First-principles data

compound; space group; case; functional; remark; ΔEf [eV/atom]; observed
Nb2W2CN3; #156; -; PET-OMat-S (machine-learned potential); -; -0.66; -
Ga4SiGeTe2; #82; -; DFT (r2SCAN); -; -0.22; -
WMoGeSi3; Cmcm; -; GAM; doubtful: it includes the strain energy of another functional's geometry; -0.82; -
Ta3Nb2Te4; Cm; -; DFT (PBEsol); -; -0.27; -
In5ScN6; Pmm2; -; MACE-MPA-0 (machine-learned potential); -; -0.22; -
Li3PSe4; #31; -; DFT (LDA); doubtful: it includes the strain energy of another functional's geometry; -0.76; -
Ti3Se4STe; #8; -; BEEF-vdW; -; -1.07; -
Ag2FeSnSe4; #31; -; DFT (r2SCAN); "not the ground state; doubtful: it includes the strain energy of another functional's geometry"; -0.30; Ag2FeSnSe4 (phase not stated): formation enthalpy -251.8 kJ/mol (298 K, first of two phase regions, EMF of galvanic cells)
Cd2TiO4; #95; -; DFT (r2SCAN); -; -2.17; -
PdGaF6; #2; -; DFT (PBEsol); -; -1.86; -
Cu2SnBr6; #148; two-dimensional crystal, 1 ML; rVV10; -; -0.65; -
Ca2AuN; #63; -; DFT (r2SCAN); -; -0.94; -
Y2ScGaC2O2; #10; -; DFT (r2SCAN); -; -1.78; -
Rh5Zn; #123; -; SevenNet-0 (machine-learned potential); -; -0.07; -
KNaGdTaO5; #129; -; hybrid DFT (HSE06); doubtful: it includes the strain energy of another functional's geometry; -2.81; -
MgMnAu2; Fm-3m; -; DFT (PBEsol); -; -0.27; -